First-principles data

According to DFT-r2SCAN, the (1 1 0) surface plane of CdIn₂GeN₄ (Pmn2₁, no. 31) has an E_surf of 1.40 J m⁻². At the DFT-r2SCAN level, K₂GdBr₅ (Pnma, no. 62) (remark: the magnetic order is undecided) shows a largest atomic magnetic moment of 6.99 μ_B, a saturation magnetic polarisation J_s of 0.32 T and a ferromagnetic stabilization energy relative to the lowest competing magnetic order of 0.0 meV per magnetic atom. According to r2SCAN+rVV10, the (2 1 1) surface plane of VTc₂As (Fm3̄m, no. 225) has an E_vac − E_F of 4.48 eV. According to DFT-PBEsol, CaB2O4 (Pbcn) has a net magnetic moment μ of 0.00 μ_B/atom. At the r2SCAN+rVV10 level, AgCd₂AlTe₄ (I4̄2m, no. 121) shows a calculated E_gap of 1.41 eV. According to DFT-r2SCAN, the (2 0 1) surface plane of FeRuIrGe (P4/nmm, no. 129) has an E_surf of 1.88 J m⁻². At the DFT-r2SCAN level, AcAsS (C2/m, no. 12) shows a heat of formation of -1.90 eV/atom. At the DFT-r2SCAN level, GaZr₂O₄(AsO₄) (I4̄, no. 82) shows an average surface energy γ_avg of the Wulff particle of 1.26 J m⁻², a fractional area of the dominant set of symmetry-equivalent faces on the Wulff polyhedron of 68 %, an equilibrium morphology flatness of 1, an elongation of the Wulff shape of 1.03, a Wulff crystal sphericity of 0.93 and a formation energy of a 5-nanometer particle of -2.593 eV/atom. At the DFT-r2SCAN level, K2MoO3S (C2/m) shows a heat of formation of -2.00 eV/atom. At the DFT-r2SCAN level, Ag₃OsO₆ (R3̄, no. 148) shows a calculated E_gap of 0.00 eV. According to DFT-r2SCAN, the (001) surface of K4Sc14S21 (C2/m) has an E_vac − E_F of 0.83 eV. According to DFT-HSE06, orpiment (As₂S₃) has a calculated E_gap of 2.47 eV. Experiment gives it a band gap of 2.5 eV (monoclinic).